Task: estimate the PBEsol result for Ru hopping between interstitial positions in C-type yttrium oxide (path: the lowest for long-range travel, charge +2) (remark: a change of spin could lower the barrier; the supercell may bias an open shell's anisotropy; not checked against measurements).
Answer: lowest principal value of the migration dipole tensor, P_saddle − ⟨P_ground⟩ with the ground state averaged over its orientations (positive when it dilates the lattice) -9.0 eV, intermediate principal component of the activation elastic dipole, saddle point minus orientation-averaged ground state (positive if it expands the crystal) 2.1 eV and largest eigenvalue of ΔPij = Pij(saddle) − ⟨Pij(ground state)⟩ averaged over orientations (positive for lattice expansion) 13.9 eV

Task: estimate the r²SCAN+rVV10 result for an O vacancy near the interface of an amorphous Al2O3 layer on a MoS2 monolayer (3.7 Å into the amorphous Al2O3 from interface 1, total charge +1, reaction: H in the O vacancy → the vacancy + H on a nearby anion) (remark: one path at one site in one model; only H's modes are counted; not checked against measurements).
Answer: vibrational zero-point term in the forward activation barrier for ¹H -0.045 eV, ΔZPE of the forward barrier for D -0.032 eV, zero-point contribution to the barrier of the back reaction with hydrogen -0.165 eV, ZPE(transition state) − ZPE(final state) for deuterium -0.116 eV, zero-point energy correction to the reaction energy, with hydrogen 0.119 eV and difference in zero-point energy between products and reactants, with deuterium 0.084 eV

Task: estimate the transition-state theory on PBEsol result for a lone Mn adatom at a square-microfaceted A step on Rh(111) (remark: the same calculation in r2SCAN+rVV10 missed its lab check on barriers; the prefactor is assumed, and may be tenfold off).
Answer: single-path rate of adatom descent at the step via atomic exchange at 25 °C 92 s⁻¹, single-path rate of adatom descent at the step via atomic exchange at 100 °C 11000 s⁻¹, single-path rate of adatom descent at the step via atomic exchange at 250 °C 2.7e+06 s⁻¹ and single-path rate of adatom descent at the step via atomic exchange at 400 °C 5.6e+07 s⁻¹

Q: What does LDA give for polar orthorhombic Hf0.5Zr0.5O2 (space group 29) with cation-site Lu at 6.25% and compensating O vacancies on 1.56% of the O sublattice ((111)-oriented film at -2% epitaxial strain, biaxial, one Hf15Zr15Lu2O63 special quasirandom structure, uniform switching in which polar layers become spacers and vice versa) (remark: not checked against measurements)?
A: The ΔEsw (switching barrier) is 42.0 meV per formula unit, the energy of the switched state referenced to the as-built state, dopants staying on the same sites is 19.0 meV per formula unit and the Ps along c (ΔP/2) is 55.9 μC/cm2.

Task: estimate the rev-vdW-DF2 result for the band of the antisymmetric deformation of CH3 bonded to Mg and Si (mixed with the antisymmetric deformation of CH3 bonded to N; antisymmetric deformation of CH3 bonded to Si; 3 modes per cell) at the reacting site after the step SiMe3(NMe2) → SiMe3* + NMe2* on bare MgO(100) (1.4 nm² cell) (remark: not checked against measurements; the product may have lower forms).
Answer: per-cell infrared absorption intensity for light polarized normal to the surface 2.6 km/mol

Task: estimate the LC-ωPBE-D3(BJ)/SMD//B3LYP-D4 with no outer waters result for the aqueous conversion of [TaO(HPO4)(OH)3(H2O)]²⁻ (distorted octahedral, singlet, ligand bound by 1 phosphoryl O, protonated at phosphoryl O) to [TaO(PO4)(OH)2(H2O)]²⁻ (octahedral, singlet, ligand bound by 2 phosphoryl O) (balanced by liquid water; ligand, in any protonation state: phosphate) (remark: not checked against measurements).
Answer: standard-state Gibbs free energy change (25 °C) 3.4 kJ mol⁻¹

Task: estimate the ωB97M-V//ωB97X-D3(BJ) result for gaseous SbCl2(NMe3) (name: dichloro(trimethylamine)antimony) (remark: not checked against measurements).
Answer: adiabatic electron affinity 1.68 eV

Task: estimate the r²SCAN ΔSCF on r²SCAN+rVV10 geometries result for a Ru atom (in C5H5Ru; bonded to 5 C, and to 3 O of the surface) of the adsorbed product of the step O-H* + RuCp2 → O-Ru(C5H5)* + CpH on hydroxylated alpha-phase Al2O3 (0001) with 15.3 × 10¹⁴ bridging OH groups per cm² (θ = 0.73 nm⁻²) (remark: not checked against measurements; the product may have lower forms; less sure for a transition metal in a compound).
Answer: core-level Ru 3d5/2 binding-energy shift (relative to Ru bonded to 10 C in gaseous RuCp2) -0.91 eV, initial-state part of the Ru 3d5/2 shift (relative to Ru bonded to 10 C in gaseous RuCp2) -0.31 eV and final-state (screening) part of the Ru 3d5/2 shift (relative to Ru bonded to 10 C in gaseous RuCp2) -0.60 eV